According to TASK, KMgAgTe2 (I-4m2) (remark: doubtful) has a hole mass (harmonic mean over directions) of 0.793 m_e.
According to r2SCAN meta-GGA, ZnAlBiTe (Cm, #8) has a lattice constant a of 7.656 Å, a lattice constant b of 4.420 Å, a lattice constant c of 7.636 Å, a density of 5.849 g/cm³, a mean distance to the nearest neighbour of 2.685 Å and a mean distance from Zn to its 4 nearest neighbours of 2.703 Å.
According to BEEF-vdW, Ti3Si4C7 (R3m, #160) (-1% biaxial strain in the (10-10) plane) has a volume of 11.5 Å³/atom.
According to DFT (PBEsol), KLiPdO2 (C2/m) has an energy of formation of -1.12 eV/atom.
At the r2SCAN meta-GGA level, Ir3Pd3Ge2Si (P-6, #174) shows a density of states within about 0.2 eV of the Fermi level of 0.605 states/eV per atom.
According to DD-PBE0, RbK2ScCl6 (R-3, #148) (+1.5% uniaxial strain along [11-20]) has a calculated band gap of 8.18 eV.
According to r2SCAN meta-GGA, SnPtGe (F-43m, #216) has a lattice constant a of 6.269 Å, a density of 10.42 g/cm³ and a mean distance to the nearest neighbour of 2.714 Å.
At the DFT-LDA level, Zr2S3Te (P3m1) (-0.5% biaxial strain in the (0001) plane) shows a density of states within about 0.2 eV of the Fermi level of 0.249 states/eV per atom.
At the SevenNet-l3i5 (machine-learned potential) level, Au6In (P4/mmm, #123) shows a shear modulus (Hill average) of 10.58 GPa, a Young's modulus (Hill average) of 30.70 GPa, an elastic constant C11 of 124.2 GPa, an elastic constant C12 of 112.1 GPa, an elastic constant C13 of 94.09 GPa and an elastic constant C33 of 109.5 GPa.
According to SG4, Zr2Ta2CN (P2/m, #10) has a density of states within about 0.2 eV of the Fermi level of 0.562 states/eV per atom.
At the DFT (PBEsol) level, LaAuSO2 (P21, #4) shows a mean electronic relative permittivity of 6.224 and a long-wavelength refractive index (mean over directions) of 2.495.
According to PET-OMat-S (machine-learned potential), HfIrCu (Cmcm, #63) (-1.6% biaxial strain in the (010) plane) has a lowest optical phonon at the zone centre (negative if imaginary) of 77.22 cm⁻¹.
At the PET-OMat-S (machine-learned potential) level, DyRh2PtB (P4/mmm) shows an elastic constant C44 of 47.23 GPa, a Poisson's ratio (Hill average) of 0.331, a longitudinal speed of sound in a polycrystal of 4.682 km/s, a transverse speed of sound in a polycrystal of 2.353 km/s and an elastic Debye temperature of 317.6 K.
According to DFT (PBEsol), In2B2PSbAs2 (Pm, #6) has a volume of 20.4 Å³/atom.
According to optPBE-vdW, TiNb2AlC2 (P63/mmc, #194) has a density of states within about 0.4 eV of the Fermi level of 0.321 states/eV per atom.
According to RPA@PBEsol, V2IrC (R3m, #160) (remark: doubtful: it includes the strain energy of another functional's geometry) has an energy of formation of -0.54 eV/atom.